Simulation summary

Crystal, Symmetry, Case, Functional, Density of states within about 0.4 eV of the Fermi level [states/eV per atom]
A15 PdV₃, Pm-3n, "Si substituting for Pd, 25% Si", r2SCAN+SOC, 0.924